Computed values

According to LC-ωPBE-D3(BJ)/SMD//B3LYP-D4 with no outer waters, the aqueous conversion of [Hf(C4H3O5)(OH)(H2O)3] (distorted capped octahedral, singlet, ligand bound by 1 alcohol O and 2 carboxyl O) to [Hf(C4H4O5)(OH)2(H2O)] (octahedral, singlet, ligand bound by 1 alcohol OH and 2 carboxyl O, protonated at coordinated alcohol O) (balanced by liquid water; ligand, in any protonation state: L-malate) (remark: not checked against measurements) has a standard Gibbs free energy change at 25 °C of -13.0 kJ/mol. According to r2SCAN on HSE06 geometries, Hf(Ga)–V(Ga) in monoclinic gallium(III) oxide (charge 0, spin 1, on the Ga site with 4 O at a mean 1.84 Å and the Ga site with 4 O at a mean 1.84 Å, about C2h symmetry, nucleus: O with 2 Ga at 1.98 to 1.99 Å, with the most spin, mean of 2 alike) (remark: in a test radical the isotropic part was over 25% off the all-electron value) has an isotropic ¹⁷O HFCC of -51.2 MHz and a ¹⁷O anisotropic HFCC A_aniso (A∥ = A_iso + 2A_aniso) of -66.0 MHz. At the r²SCAN level, an O atom (bonded to 3 In; 3.58 Å from the defect) at an O vacancy with one H 2.9 Å away (charge -1; as H on metal; the missing O was bonded to 2 In, 1 Ga and 1 Zn; the metals nearest to the vacant site are Ga at 1.6 Å, In at 1.9 Å, Zn at 2.3 Å, In at 2.3 Å and Zn at 3.0 Å) in amorphous In-Ga-Zn-O (In:Ga:Zn = 2:1:1) (remark: such values missed their lab check; a learned potential made the glass; it may ionize in a larger cell; metals trap two of the electrons, and in HSE06 such forms are almost never as stable as charge +1) shows an oxygen-17 quadrupolar coupling C_Q of 4.06 MHz and an asymmetry parameter η of the electric field gradient tensor of 0.54. According to r2SCAN+rVV10//rev-vdW-DF2, CH3 adsorbed on Al-terminated γ-TiAl(110) precovered with 3.7 CH3CH(CH3)O per nm² (lateral cell area: 1.37 nm²) (remark: the same calculation in rev-vdW-DF2 missed its lab check on clean surfaces; the search may have missed a lower arrangement of the layer; the slab's lower magnetic state isn't used) has an E_ads (negative if bound) of -1.79 eV and a ΔE_ads relative to the clean surface (positive = weaker adsorption) of -0.10 eV. According to ωB97M-V//r2SCAN+rVV10, the reaction CaCl2(NH3)* + 2 H* (on O) → Ca vacancy holding 2 H + CaCl2(NH3)(g) at a top Ca atom (originally bonded to 5 O) on bare CaO(100) (1.37 nm² cell) (remark: not checked against measurements; a state may be metastable) has an E_des of the etch product of 3.71 eV. According to RPBE//r2SCAN+rVV10, the ligand transfer F* + Hacac → acac* + HF, which hands acac to a top Ga atom (originally bonded to 3 N and 3 F) on GaN(0001) with 75 % F coverage relative to top-layer Ga (A = 1.40 nm² per surface cell) (remark: not checked against measurements; the polar slab has an unscreened field) has an energy of the most strongly bound state found relative to the separated reactants of -1.46 eV. At the PBEsol level, Ta at the Σ17(410)[001] STGB in fcc Cu (A = 0.79 nm² per solute) (remark: only its sign in r2SCAN was checked against measurements) shows a solute-induced change in the work of separation per solute atom in the Rice-Wang model, lowest-energy site on either fracture surface (negative = embrittling) of 0.69 eV. At the PBEsol ΔSCF on r2SCAN+rVV10 geometries level, a surface Mo atom (bonded to 10 Mo, and to 2 C and Ru of the adsorbate; 0.2 Å above the adsorbate-free surface's top heavy atom) beside intact adsorbed RuCp2 on pristine Mo(110) (at a coverage of 0.89/nm²) (remark: its lab check passed, but had no case like this; partly dissociated, with a bond stretched by over 18%) shows a BE(Mo 3d5/2) relative to the Fermi edge with single-line experimental calibration of 228.07 eV and a Mo 3d5/2 CLS relative to the substrate component of 0.17 eV.